La2Pd4Ga3Al in C222 by r²SCAN (remark: doubtful: a reported test of magnetic order or of stability may not show what is said of it) → lattice parameter a 6.033 angstrom, b lattice parameter 6.462 angstrom
In2Ga2S3Se3 in C2, (100) surface, 19.0 Å film by vdW-DF-cx (remark: doubtful: it includes the strain energy of another functional's geometry) → surface energy γ 0.47 J m⁻²
GaAl4Sb5 in I-4m2, (100) surface, 8.7 Å film by GGA-PBEsol → surface energy γ 0.62 J m⁻²
(100) potassium hydrosulfide surface in Cmcm, t_film = 9.3 Å by HSE → computed min. direct gap 4.191 eV
Ti4SiC2S in P-6m2, (11-20) surface, 6.2 Å film by PET-OMAD-S (machine-learned potential) → surface energy γ 2.48 J m⁻²
β-CuCNS in R3m by r²SCAN (remark: doubtful: the k-points may have missed a band edge, or a crossing of bands) → electron effective mass m* 2.91 m0
Ba2CuO3 in Immm, Pt substituting for Cu, 1 in 5 by GGA-PBEsol → density of electronic states g(E) within roughly 0.4 eV on either side of the Fermi level 0.177 states/eV per atom
Zn12SiGe5O24 in P1 by GGA-PBEsol (remark: doubtful) → reciprocal of the direction-averaged inverse hole effective mass 3.282 m0